Task: estimate the GW (G₀W₀@r2SCAN) result for PdSm2BaO5 [No. 127] (remark: 4f levels left out).
Answer: calculated bandgap energy 4.18 eV

When Ba0.5Sr0.5TiO3 (alloy, Pm-3m) is measured, the optical gap is 3.05 eV (film, spin-coated at 5500 rpm on Si(100), annealed 850 C, reflectance Tauc plot).
Task: estimate the r2SCAN result for Ti2SrBaO6 [No. 123].
Answer: calculated bandgap energy 2.21 eV